With r2SCAN, we obtain for the 60 Zn atoms in amorphous oxide of Ga and Zn in the atomic ratio 1:5 (defect-free quenched configuration #4) (remark: not checked against measurements; a learned potential made the glass) a mean initial-state 1s binding energy of the 4 Zn atoms bound to 3 O minus that of all Zn atoms of 0.66 eV, a mean initial-state 1s binding energy of the 53 Zn atoms bound to 4 O minus that of all Zn atoms of -0.03 eV and a mean initial-state 1s binding energy of the 3 Zn atoms bound to 5 O minus that of all Zn atoms of -0.28 eV.